Computed values

compound & space group & system & method & surface energy [J/m2] \\
\hline
molybdenum monocarbide (MoC) & #194 & (10-10) slab, thickness t = 10.1 Å & SevenNet-0 (machine-learned potential) & 2.16 \\